Calculated properties

Q: What does r2SCAN give for an O atom (bonded to 3 In and 1 Ga; 3.03 Å from the defect) at an O vacancy (charge +2; the missing O was bonded to 2 In and 1 Ga; nearest metals Ga at 2.2 Å, In at 2.5 Å, Ga at 2.5 Å, In at 2.9 Å and In at 3.5 Å) in non-crystalline In-Ga oxide of metal composition In:Ga = 1:2 (remark: such values missed their lab check; a learned potential made the glass)?
A: The ¹⁷O quadrupole coupling constant (C_Q) is 2.52 MHz and the EFG asymmetry parameter η is 0.28.

Task: estimate the r²SCAN+rVV10 result for tetragonal (P42/nmc) Hf0.5Zr0.5O2 with Ga on 3.12% of the cation sites, Sc on 3.12% of the cation sites and compensating vacancies on 1.56% of the O sites (stress-free, one quasi-random Hf15Zr15GaScO63 cell) (remark: the tetragonal cell is distorted, and is tetragonal only on average).
Answer: average transverse effective charge Z*T of Ga 3.27 e, average transverse effective charge Z*T of Hf 5.23 e, average transverse effective charge Z*T of Zr 5.37 e, average transverse effective charge Z*T of Sc 3.93 e and average transverse effective charge Z*T of O -2.64 e

Task: estimate the r2SCAN result for a nearest-neighbor Cl_S–V_S pair in sphalerite (zinc monosulfide) (in its lowest form at each charge) (remark: the pair may not be bound; not checked against measurements).
Answer: (+/3+) level relative to the valence band maximum 0.65 eV, dε(+3/+1)/dP, referenced to the VBM -130 meV/GPa and d(EC − ET)/dp, +3/+1 level 188 meV/GPa

Task: estimate the r²SCAN molecular dynamics result for the recoil ejection of MoF from the surface of clean Mo(100) surface after addition of 5.1 F/nm² (kick along the outward normal to the group MoF as a whole with ligands that it shared with its neighbours, which has 9 Mo-Mo and 1 F-Mo bonds to the surface and whose Mo lies 1.48 Å below the highest atom, 0.79 nm² cell at 0 K, one trajectory after a recoil of 7.331 eV).
Answer: Δz of MoF at 186.34 fs 3.53 Å and Δz of MoF at 238.65 fs 4.00 Å

Q: What does r²SCAN+rVV10 give for a surface O atom (bonded to H and 3 Y; 0.3 Å below the adsorbate-free surface's top heavy atom) beside reacted SiMe3Cl (split into C3H9Si (on O) and Cl (on Y)) on (111) facet of Y2O3 in the bixbyite structure, hydroxylated to 3.1 bridging OH per nm² (coverage 0.52 per nm²) (remark: other products may be lower)?
A: The bond length d(O-H) is 0.96 Å, the O-Y bond length (min) is 2.38 Å and the distance from O to its farthest bonded Y neighbor is 2.46 Å.

Task: estimate the PBEsol result for a 5-atom Mn cluster on CH3-terminated Si(111), with one CH3 per top-layer Si atom (lowest form found, unreacted with the surface) (remark: the same calculation in r2SCAN+rVV10 missed its lab check; may include a change of the surface itself; includes a change of depth between the clusters; rests on an intact structure that is metastable against reacting with the surface; a cluster changed between flat and heaped in this method; the flat form may be barely stable, or a saddle; its magnetic state differs between methods).
Answer: E_frag (3 + 2 atoms, fragments adsorbed) 1.05 eV

Task: estimate the r2SCAN result for a Ga atom (neighbours O at 1.83, 1.88 and 1.88 Å; H at 1.63 Å; nearest metal Ga at 3.14 Å; 1.63 Å from the defect) at an O vacancy holding two H (charge 0; as two H on metals; the missing O was bonded to 2 In and 1 Ga; nearest metals In at 1.8 Å, Ga at 2.0 Å, In at 2.9 Å, Zn at 3.1 Å and In at 3.3 Å) in amorphous 3:1:1 indium-gallium-zinc oxide (remark: not checked against measurements; a learned potential made the glass; includes a lasting rearrangement of the glass; with the core hole its sign may differ).
Answer: initial-state Ga 1s core-level shift (CLS) from the mean Ga binding energy in the defect-free film 0.61 eV and Ga 1s binding energy shift without final-state effects, relative to the same atom in the absence of the defect 0.43 eV

Task: estimate the HSE06-D3(BJ)//r²SCAN+rVV10 result for the ligand transfer F* + AlH(CH3)2 → H* + AlF(CH3)2, which hands H to a top Al atom (originally bonded to 5 F) on amorphous AlF3 (1.39 nm² cell) (remark: r2SCAN+rVV10 missed its lab check on barriers; a higher saddle may lie on the way; one site of one small amorphous model; the barrier may be largely the molecule's release from another site).
Answer: activation energy Ea, referenced to the adsorbed state 0.98 eV, energy of the transition state relative to the isolated reactants -0.93 eV and reverse barrier from the adsorbed products 0.49 eV

Task: estimate the HSE06 on r²SCAN geometries result for 4H-SiC (P63mc) with Cd on 2.78% of the C sites (1.3×10²¹ cm⁻³) (periodic array of neutral dopants, site beside 4 Si (hexagonal), at the undoped r2SCAN lattice, site symmetry 3m, no spin-orbit coupling) (remark: not checked against measurements; another form is close in energy, and other methods may prefer it).
Answer: theoretical majority-channel Cd p gap-level centroid, E − E_VBM 1.76 eV, theoretical majority-spin Cd p gap-level bottom above the VBM 1.72 eV, theoretical E_top(Cd p, majority spin, in gap) − E_VBM 1.82 eV, occupancy of the majority-spin Cd p level in the band gap 100 % and Cd site projection of the spin-majority Cd p-derived gap state 30 %

Task: estimate the r²SCAN+rVV10 result for the band of the antisymmetric N-C stretch of CH3 bonded to N (mixed with the rock of CH3 bonded to N; 2 modes per cell) at the reacting site after the step O-SiMe3* + SiH(NMe2)3 → O-SiH(NMe2)2* + SiMe3(NMe2) (earlier: SiMe3(NMe2) binds at O-H and loses NMe2 as HNMe2) on α-cristobalite SiO2(101) slab bearing 4.9 single silanols (≡Si-OH) per square nanometer of surface (1.6 nm² cell) (remark: such values missed their lab check in r2SCAN+rVV10; the product may have lower forms).
Answer: harmonic wavenumber of the lowest mode in the band 1169 cm⁻¹, harmonic wavenumber of the highest mode in the band 1201 cm⁻¹, harmonic wavenumber for polarization perpendicular to the surface 1180 cm⁻¹ and harmonic vibrational wavenumber for polarisation in the surface plane 1193 cm⁻¹

Task: estimate the ωB97X-D3(BJ) result for the transition state for the oxidative addition reaction Pt(CH3)2(CO)2 + HI → PtH(CH3)2I(CO)2 in the gas phase (singlet path).
Answer: imaginary-mode wavenumber (magnitude) 381 cm⁻¹ and Hirshfeld group charge Q of the atoms originating from the first reactant 0.14 e

Task: estimate the rev-vdW-DF2 result for CH3OH(ads) → CH3(ads) + OH(ads) on Cl-covered Ir(111), initial Cl coverage 7.8 atoms nm⁻² (1.03 nm² cell) (remark: the search may have missed a lower arrangement of the layer; a lower path, on which other bonds change too, may exist).
Answer: stretched C-O bond length in the TS geometry (bond breaking) 2.08 Å, ν_imag of the transition state (magnitude, slab frozen) 540 cm⁻¹, transition-state net Bader charge of the adsorbate -0.05 e and ZPE correction to the forward barrier -0.12 eV

Task: estimate the r²SCAN-D4//ωB97X-D3(BJ) result for the gas-phase protolysis SiH3N(CH3)2 + CH3CH(CH3)OH → SiH3OCH(CH3)2 + HN(CH3)2 (remark: the same calculation in ωB97M-V missed its lab check on activation energies).
Answer: enthalpy of activation at 298 K (singlet pathway, from separated reactants) 39.1 kJ mol⁻¹

Q: What does PBEsol on rescaled r²SCAN geometries give for a free-standing 3.9 nm thick (100) film of PtAl (space group P213) (32 atomic layers, both faces Al/Pt-terminated and cut 0.92 Å above the next Al/Pt layer) (remark: not checked against measurements)?
A: The energy ΔE above the bulk crystalline phase (T = 0 K) is 0.076 eV per atom and the effective surface energy γ_eff at 0 K (excess energy per nominal area) is 1.64 J/m^2.

Q: What does r²SCAN+rVV10 give for rock-salt AlN with 6.25% of the cations replaced by Ca and 2.08% of the N atoms removed for charge neutrality (stress-free, one quasi-random Al45Ca3N47 cell)?
A: The effective coordination number (ECN) of Al is 5.7, the mean interatomic distance from Al to its bonded neighbors is 2.025 Å, the effective coordination number (ECN) of Ca is 6.0, the mean interatomic distance from Ca to its bonded neighbors is 2.233 Å, the effective coordination number (ECN) of N is 5.7 and the mean interatomic distance from N to its bonded neighbors is 2.031 Å.

Task: estimate the r2SCAN result for a Ga atom (bonded to 4 O; 2.87 Å from the defect) at an O vacancy holding one H (charge +1; as H on metal; the missing O was bonded to 1 In and 2 Ga; nearest metals Ga at 1.6 Å, In at 2.3 Å, Ga at 2.7 Å, Ga at 2.9 Å and Ga at 3.2 Å) in non-crystalline In-Ga oxide of metal composition In:Ga = 1:5 (remark: such values missed their lab check; a learned potential made the glass; includes a lasting rearrangement of the glass).
Answer: ⁷¹Ga quadrupole coupling C_Q (eQV_zz/h) 25.6 MHz and EFG asymmetry parameter η 0.68